Computed values

formula  symmetry  case  functional  remark  result
adlayer of TiCp on Si-terminated TiSi(210) (axes b < c < a)  -  simulation cell of 1.95 nm² in the surface plane  rev-vdW-DF2  the program warned about an electronic state  work function for an areal density of 4.1 adsorbates per nm² 3.40 eV; average net Bader charge on each adsorbate at 4.1 nm^-2 0.34 e
bare Al(111) following chlorine adsorption, 7.3 × 10¹⁴ cm⁻² Cl added  -  lateral cell area of 0.83 nm²  RPBE//r2SCAN+rVV10  a rebuilt layer, which a real surface needn't reach; r2SCAN+rVV10 missed its lab check on level shifts  surface work function 5.15 eV; ΔWF vs. unmodified surface 1.13 eV
AlNi  Pm-3m  freestanding 1.49-nm-diameter nanowire oriented along the [111] direction, wire stoichiometry Al37Ni37, 74 atoms in the 1D unit cell  PBEsol on rescaled r2SCAN geometries  this method missed its lab check on elements' work functions  WF 4.75 eV
an adlayer of acac on Mo(321)  -  1.11 nm² cell, acac: acetylacetonate  rev-vdW-DF2  at best metastable in rev-vdW-DF2; a forced packing, past saturation  work function for an areal density of 5.4 adsorbates per nm² 3.73 eV; average net Bader charge on each adsorbate at 5.4 nm^-2 -0.78 e